DFT results

We ran SevenNet-l3i5 (machine-learned potential) on WC-type NbN and found that its total energy with respect to the P63/mmc structure (form 1) is -202.9 meV/atom.